Calculated properties

crystal; system; method; remark; Ni-C bond length in the transition state (breaking bond) [angstrom]; ν‡ (magnitude of the imaginary frequency, fixed slab) [cm-1]; Q_ads^TS (Bader, net) [e]; ZPE correction to the forward barrier [eV]
reaction Ni(CO)4* → Ni(CO)3* + CO* on Al/Ni-terminated NiAl(110) precovered with 4.3 C2H5 per nm²; slab cell with a surface area of 0.94 nm²; rev-vdW-DF2; the layer rearranges into a higher form than its reference, and a lower one may exist; 1.99; 58; -1.27; -0.04